At the DFT (r2SCAN) level, NaCl-type potassium hydride shows an εs of 7.1.
At the DFT-PBEsol level, Ga2InO6Sc (P-3m1, no. 164) (biaxially strained by -3% in the (10-10) plane) shows an εs of 18.3.
At the DFT-PBEsol level, antifluorite beryllium carbide shows an εs of 14.4.
At the DFT-PBE level, Al4AsP3 (P-4m2, no. 115) (ε_biax = +2.25% in the (001) plane, all other strains zero) shows an εs of 11.1.
According to DFT-PBEsol, wurtzite GeC (P63mc) (at 3 GPa) has an εs of 10.8.
At the DFT-PBE level, Mg2SSe (P3m1) (at 2 GPa) shows an εs of 6.9.
At the DFT-PBEsol level, 4H-ZnS (P63mc) (-0.8% biaxial strain in the (0001) plane) shows an εs of 8.8. As measured, unstrained ZnS (phase not stated) has a static permittivity of 8.32 (298 K, eps11, clamped, at 10 kHz).
According to DFT-PBEsol, ScAl2N3 (P63mc) has an εs of 10.8.